SCAN run on ordered Ba₀.₅Sr₀.₅Sn₂O₃ (Amm2) (remark: doubtful: the cell and its end members may not have kept one structure) finished: enthalpy of mixing ΔH_mix from the Cmcm end members BaSn₂O₃ and SrSn₂O₃ = -2.751 meV atom⁻¹